1. gamma-brass Cd$_8$Au$_5$: r²SCAN states at the Fermi level per eV per atom of its element (Au 5d) 0.026, states at the Fermi level per eV per atom of its element (Cd 4d) 0.002
2. RuCoYB$_2$ (I$\bar{4}$m2, No. 119): r²SCAN interband ε2 (3 eV) 9.4, interband ε2 (5 eV) 8.4
3. Ir$_3$Sr$_3$Si$_2$ (Pnma, No. 62): r²SCAN resistivity times mean free path along worst axis 65.3 ×10⁻¹⁶ Ω m²
4. PuPbTl$_2$Cl$_8$ (P2/m, No. 10): r2SCAN+rVV10 formation energy -1.61 eV/atom
5. Cr$_4$Sc$_2$Si$_5$ (Ibam, No. 72): r²SCAN elastic constant (C44) 107 GPa, elastic constant (C55) 78.0 GPa, elastic constant (C66) 121 GPa
6. Al$_9$Pt$_2$Ba (I4$_1$/amd, No. 141): r²SCAN states at the Fermi level 0.34 per eV per atom
7. MoFe2Pt3 (P4/mmm): r²SCAN shear modulus 120 GPa, Young's modulus 308 GPa, Poisson ratio 0.28, density 15.3 g/cm³, hydrostatic bulk modulus 238 GPa, universal anisotropy index 0.60
8. Al$_{28}$Cr$_8$Y$_3$ (C2/m, No. 12): r²SCAN mean Bader basin volume (Y) 16.1 Å³, mean Bader basin volume (Cr) 17.1 Å³, mean Bader basin volume (Al) 16.1 Å³